Calculated properties

crystal; symmetry; system; method; remark; result
TaMo3Se8; No. 187; Br_Se center (site 4 of 4), sublattice concentration 1/24; LDA; doubtful: it includes the strain energy of another functional's geometry; energy of substitution 0.74 eV
BaAu2; No. 141; (110) surface, d_slab = 7.8 Å; vdW-DF; doubtful: the k-mesh, or the interpolation on it, may be too coarse; density of states within about 0.2 eV of the Fermi energy 0.306 states/eV per atom
SrCaZn2Si2; No. 164; (11-20) surface, d_slab = 4.2 Å; PBEsol; -; specific surface energy 1.02 J/m^2
MgPtPd4; No. 65; -; HSE06; -; density of states within about 0.2 eV of the Fermi energy 0.706 states/eV per atom
stannite Ag2CdGeSe4; I-42m; -; HSE06; -; mean atomic volume 26.7 Å^3/atom
6R-TaS2; R3m; C substituting for S (site 3 of 4), 1 in 16; HSE06+D3(BJ); -; energy of substitution 3.85 eV
ErSCl; Pmmn; sheet, 1 layer; rVV10; -; VBM depth below vacuum 6.79 eV
Cd3ZnO4; No. 65; v_Zn⁰ center, 32 atoms per supercell, pure elements as reference; MACE-MPA-0 (machine-learned potential); -; formation enthalpy 3.01 eV